Simulation summary

dissociation of adsorbed PF₂ into PF* and F* on Si-terminated CoSi₂(111) | optB88-vdW//rev-vdW-DF2 (remark: the same calculation in rev-vdW-DF2 missed its lab check) | activation barrier from the adsorbed reactant: 0.52 eV
Sn(OtBu)4 adsorbed on bare Cu(111), coverage 0.67 per nm², intact | r2SCAN+rVV10 (remark: partly dissociated, with a bond stretched by over 18%; at best metastable, as a reacted form is lower in r2SCAN+rVV10) | net Bader charge on the adsorbate: -0.76 e | work function change on adsorption: -0.53 eV